Formula  System  Method  Remark  Result
rearranged form of amorphous Al2O3 with OH  recoil ejection of OH from the surface, kick along the outward normal to the group OH as a whole, which has 1 O-Al bond to the surface and whose O lies 0.41 Å below the highest atom, 1.11 nm² cell at 0 K, one trajectory after a recoil of 7.591 eV  r2SCAN molecular dynamics  a learned potential made the glass  vertical displacement of OH at 5.96 fs 0.54 Å; vertical displacement of OH at 12.73 fs 1.06 Å; vertical displacement of OH at 20.79 fs 1.57 Å; vertical displacement of OH at 29.79 fs 2.02 Å; vertical displacement of OH at 43.29 fs 2.55 Å; vertical displacement of OH at 58.29 fs 3.02 Å
(001)-oriented hydroxylated monoclinic ZrO2 with 7.5 bridging OH per nm²  recoil ejection of OH from the surface, 7.275 eV center-of-mass recoil of OH along the outward normal, with its O atom 0.48 Å below the highest atom and 2 O-Zr bonds to the substrate, cell area 1.07 nm², T = 0 K, one trajectory  r2SCAN molecular dynamics  -  vertical displacement of OH at 6.06 fs 0.54 Å; vertical displacement of OH at 12.74 fs 1.06 Å; vertical displacement of OH at 20.37 fs 1.58 Å; vertical displacement of OH at 27.59 fs 2.00 Å; vertical displacement of OH at 38.09 fs 2.54 Å; vertical displacement of OH at 49.99 fs 3.05 Å